With rev-vdW-DF2//r2SCAN+rVV10, we obtain for the etch step NF3(g) → F (on 1 Si) + NF2 (on 1 Si) (NF3 breaking its N-F bond) on clean Si(100) p(2×2) with asymmetric dimers (lateral cell area of 1.18 nm²) (remark: not checked against measurements) an adsorption energy before reaction (negative if bound) of -0.20 eV and a reaction energy relative to the separated reactants of -4.47 eV.

Calculations on the reaction O-AlMe2* + NH3 → O-AlMe(NH2)* + CH4 (co-reactant's ligand exchange; following O-H* + AlMe3 → O-AlMe2* + CH4; the grafted Al is bonded to one O and one OH of the surface) on α-cristobalite SiO2(101) with 4.9 single silanols per nm² (1.63 nm² cell) with RPBE//r2SCAN+rVV10 (remark: not checked against measurements) yield an adsorption energy before reaction (negative if bound) of -0.82 eV, a reaction energy for the lowest-energy site found, between separated reactants and separated products of -1.17 eV and a pre-desorption reaction energy, from separated reactants to adsorbed products of -0.46 eV.